Simulation summary

BeFe4GeB2 (001) in I4/mcm, slab: large / r²SCAN / *COOH adsorption energy ΔE from r2SCAN: -1.38 eV / *HCOO adsorption energy ΔE from r2SCAN: -1.61 eV / r²SCAN relative adsorption energy ΔΔE_ads(COOH − HCOO): 0.23 eV
WSe (10-10) in P63/m, slab: large / r²SCAN / *COOH adsorption energy ΔE from r2SCAN: 0.15 eV / *HCOO adsorption energy ΔE from r2SCAN: -0.14 eV / r²SCAN relative adsorption energy ΔΔE_ads(COOH − HCOO): 0.29 eV
MnFe3N4 in P-43m, (111) surface, slab: large / r²SCAN / *COOH adsorption energy ΔE from r2SCAN: -1.65 eV / *HCOO adsorption energy ΔE from r2SCAN: -2.40 eV / r²SCAN relative adsorption energy ΔΔE_ads(COOH − HCOO): 0.75 eV